DFT results

According to r2SCAN+rVV10 with HSE06 band edges, SnO (001) on Bi₂SiO₅ (100) has a valence band discontinuity ΔE_v (positive if higher in the film) of 2.91 eV and a conduction band discontinuity ΔE_c (positive if higher in the film) of -0.587 eV.
According to r2SCAN+rVV10, AlInP₂ (100) [zincblende (110)] deposited on trigonal La₂O₃ (0001) has a work of separation of 1.52 J/m2, a shortest nearest-neighbor distance across the interface of 1.75 Å and an interface dipole of 1.80 eV.
At the r²SCAN level, hexagonal La2O3 (space group P-3m1) shows a formation enthalpy of -3.68 eV/atom. Experiment gives it a formation enthalpy of -1790 kJ/mol, or -3.71 eV/atom (298 K).
According to r2SCAN+rVV10 with HSE06 band edges, Fm-3m SrF2(110) on P4mm BaTiO3(110) has a valence band discontinuity ΔE_v (positive if higher in the film) of -3.11 eV and a conduction band discontinuity ΔE_c (positive if higher in the film) of 2.68 eV.
At the r2SCAN+rVV10 level, Fm-3m Ir2P(111) on P63mc AlN(10-10), fit 2 (remark: this method failed a lab check: work of separation) shows a work of separation of 2.23 J/m2.
At the HSE06 with spin–orbit coupling level, the Si/Ge₀.₃₇₅Si₀.₆₂₅ heterojunction, strained to Si₀.₇₅Ge₀.₂₅ (001) shows a conduction band discontinuity ΔE_c (positive if higher in the second layer) of 0.284 eV, a valence band discontinuity ΔE_v (positive if higher in the first layer) of -0.269 eV, a calculated band gap of the first layer of 0.961 eV and a calculated band gap of the second layer of 0.976 eV.
According to HSE06 with spin–orbit coupling, the In₀.₇₅Al₀.₁₈₇₅Ga₀.₀₆₂₅As/In₀.₁₈₇₅Al₀.₈₁₂₅As₀.₂₅Sb₀.₇₅ heterojunction, strained to In₀.₈₇₅Al₀.₁₂₅As (001) has a conduction band discontinuity ΔE_c (positive if higher in the second layer) of 1.09 eV, a valence band discontinuity ΔE_v (positive if higher in the first layer) of -0.308 eV, a calculated band gap of the first layer of 0.651 eV and a calculated band gap of the second layer of 1.44 eV.
At the r2SCAN+rVV10 level, BaO (100) deposited on RbLaO₂ (101̄4) shows a work of separation of 1.07 J/m2, a shortest nearest-neighbor distance across the interface of 2.52 Å and an interface dipole of -0.0340 eV.
At the r²SCAN level, WO3 (space group Pnma) shows a bulk modulus B_0 of 57 GPa. Experimentally, WO3 (P21/c) has a bulk modulus of 27 GPa.
According to r²SCAN, the Ta₂CuNaO₆ (210) surface (space group P4₂/nmc) has a surface formation energy of 1.32 J/m2.
According to r2SCAN+rVV10, LaZn₅ (101̄0) deposited on MgO (100) has a shortest nearest-neighbor distance across the interface of 2.11 Å and an interface dipole of 1.79 eV.
According to r2SCAN+rVV10, Fm-3m BaF2(111) on P-3m1 Er2O2Se(0001) has a work of separation of 0.632 J/m2, a shortest nearest-neighbor distance across the interface of 2.16 Å and an interface dipole of -1.23 eV.